Computed values

| Crystal | Case | Functional | Remark | Bond dissociation energy at 0 K [eV] |
|---|---|---|---|---|
| the gas-phase dissociation CH2FCF2 → CH2=CF2 + F | parent molecule: 1,1,2-trifluoroethyl radical | r2SCAN-D4//ωB97X-D3(BJ) | not checked against measurements | 2.16 |
| gas-phase dissociation Ca(allyl)2 → Ca(allyl) + allyl | - | CCSD(T)//ωB97X-D3(BJ) | not checked against measurements | 2.57 |
| the gas-phase dissociation NiF2 → NiF + F | - | r2SCAN-D4//ωB97X-D3(BJ) | not checked against measurements; an electronic state is unsure | 5.36 |
| CF₃CH₂OH → CF₃ + CH₂OH (gas phase) | parent molecule: 2,2,2-trifluoroethanol | r2SCAN-D4//ωB97X-D3(BJ) | not checked against measurements | 3.72 |
| gas-phase dissociation SiCl3(dmp) → SiCl2(dmp) + Cl | dmp: 3-dimethylaminopropyl | r2SCAN-D4//ωB97X-D3(BJ) | not checked against measurements | 4.35 |
| the gas-phase dissociation IrO2Cl2 → IrO2Cl + Cl | - | PBE0-D3(BJ)//ωB97X-D3(BJ) | not checked against measurements | 1.51 |
| MoCl₄(AsH₃) + Cl channel of gas-phase MoCl₅(AsH₃) dissociation | - | r2SCAN-D4//ωB97X-D3(BJ) | not checked against measurements | 2.00 |
| SiH₂Si + H channel of gas-phase Si₂H₃ dissociation | parent molecule: disilenyl radical | ωB97M-V//ωB97X-D3(BJ) | not checked against measurements | 2.77 |